DFT results

We ran r2SCAN+rVV10 on perovskite BaZrO3 with 2 Er for Zr and 1 O vacancy in 8 formula units (lowest arrangement found, stress-free, space group Pmm2, pseudocubic axes a ≤ b ≤ c) (remark: not checked against measurements; the cell is polar, so this may be a frozen ferroelectric's response; includes local shifts around the defects) and found that its ionic polarization calculated from formal charges is 1.8 μC/cm².
When (Y, Al) co-substituted perovskite BaTiO3 (2 Y on Ba sites and 2 Al on Ti sites per 8 formula units) (unstressed Cm phase, single quasi-random configuration, pseudocubic frame with a ≤ b ≤ c) is calculated with DFT (PBEsol) (remark: not checked against measurements; the cell is polar, so this may be a frozen ferroelectric's response; its symmetry isn't settled; includes local shifts around the defects), the ionic polarization calculated from formal charges is 27.7 μC/cm².
When (Ga + Sb)-doped rutile TiO2 (16-f.u. cell, Ti sites substituted with 1 Ga and 1 Sb) (energetically lowest arrangement found, zero-stress geometry, Fmm2, a_rutile ≤ b_rutile (ideal rutile cell)) is calculated with DFT (PBEsol) (remark: not checked against measurements; the cell is polar, so this may be a frozen ferroelectric's response; its symmetry isn't settled; undoped rutile TiO2 comes out much too soft; includes local shifts around the defects), the ionic polarization calculated from formal charges is 2.6 μC/cm².
We ran DFT (PBEsol) on (In + V)-doped rutile TiO2 (16-f.u. cell, Ti sites substituted with 1 In and 1 V) (most stable of the configurations tested, unstressed, monoclinic Cm, axes as in ideal rutile with a ≤ b) (remark: not checked against measurements; the cell is polar, so this may be a frozen ferroelectric's response; undoped rutile TiO2 comes out much too soft; includes local shifts around the defects) and found that its ionic polarization calculated from formal charges is 17.6 μC/cm².
We ran DFT (PBEsol) on rutile TiO2 with 1 Nd for Ti and 1 Ta for Ti in 16 formula units (lowest arrangement found, stress-free, space group Cm, the ideal rutile cell's axes a ≤ b) (remark: not checked against measurements; the rutile cell is partly reconstructed; the rutile cell can't hold a distortion that may lower it; the cell is polar, so this may be a frozen ferroelectric's response; undoped rutile TiO2 comes out much too soft; includes local shifts around the defects) and found that its ionic polarization calculated from formal charges is 16.9 μC/cm².
When Ruddlesden-Popper Sr4Ti3O10 with 2 La and 2 Na substituting for Sr per 2 formula units (lowest arrangement found, stress-free, space group Pc, the ideal Ruddlesden-Popper cell's axes a ≤ b) is calculated with r2SCAN+rVV10 (remark: not checked against measurements; the Ruddlesden-Popper cell can't hold tilts that may lower it; the cell is polar, so this may be a frozen ferroelectric's response; its symmetry isn't settled; includes local shifts around the defects), the ionic polarization calculated from formal charges is 3.9 μC/cm².